Simulation summary

crystal, space group, system, method, remark, E_surf [J/m²]
Ag2CdGeSe3Te, Cm, "(010) slab, 16.8 Å film", GGA-PBEsol, -, 0.35
NiPt, P3m1, "(11-20) slab, 4.0 Å film", r²SCAN, -, 2.18
HfPo, Fm-3m, "(001) slab, 8.9 Å film", GAM, -, -0.11
Ga8MgNi6, R-3, "(0001) slab, 9.6 Å film", r²SCAN, -, 1.55
nickel disulfide, Pnnm, "(100) slab, 9.0 Å film", r²SCAN, -, 0.64
LaCuIn3, I4mm, "(100) surface, 9.0 Å film", WC, doubtful: it includes the strain energy of another functional's geometry, 1.06
Be2MgP2, P-3m1, "(11-20) slab, 5.4 Å film", BLYP, doubtful: it includes the strain energy of another functional's geometry, 0.65
BaBiLi, P4/nmm, "(100) slab, 12.4 Å film", GGA-PBEsol, -, 0.61
Cu2Li2S4Ti, I-42m, "(001) slab, 16.8 Å film", LDA, doubtful: it includes the strain energy of another functional's geometry, 0.59
AgAsO3, C2/m, "(110) surface, 4.1 Å film", MACE-MPA-0 (machine-learned potential), -, 0.20
Pt2SnY, P6_3/mmc, "(10-10) slab, 3.9 Å film", r2SCAN+rVV10+SOC, doubtful: it includes the strain energy of another functional's geometry, 2.03
InLaPdPt, P-6m2, "(11-20) slab, 4.6 Å film", HSE, doubtful: it includes the strain energy of another functional's geometry, 1.04
CrRu5, Cm, "(010) slab, 8.0 Å film", PET-OMat-S (machine-learned potential), -, 3.01
ordered Ga0.4Al0.6P0.2As0.8, Imm2, "(010) slab, 8.0 Å film", LDA, doubtful: it includes the strain energy of another functional's geometry, 0.89
IrRhNi2Al4, R-3m, "(11-20) surface, 4.2 Å film", r²SCAN, -, 1.87
Mo3V3W2, Immm, "(010) slab, 6.5 Å film", PET-OMAD-S (machine-learned potential), -, 3.07
AlNb5W4, P4/mmm, "(101) slab, 9.5 Å film", r²SCAN, -, 3.18
YbTl3, Pm-3m, "(111) surface, 10.9 Å film", r²SCAN, -, 0.50
AgI5Na4, R-3m, "(11-20) slab, 6.7 Å film", LDA, doubtful: it includes the strain energy of another functional's geometry, 0.34
In5La4Y, P4/mmm, "(110) slab, 8.1 Å film", optB88-vdW, doubtful: it includes the strain energy of another functional's geometry, 0.95
BaPd2Au, R-3m, "(11-20) surface, 11.6 Å film", GGA-PBEsol, -, 1.01
ordered Sc0.6Ga0.4N, Immm, "(010) slab, 4.4 Å film", HSE, -, 0.96
MoCr4, I4/m, "(100) surface, 9.7 Å film", MS0, doubtful: it includes the strain energy of another functional's geometry, 3.45
BiBr6HgRb, P312, "(11-20) slab, 3.7 Å film", GGA-PBEsol, -, 0.13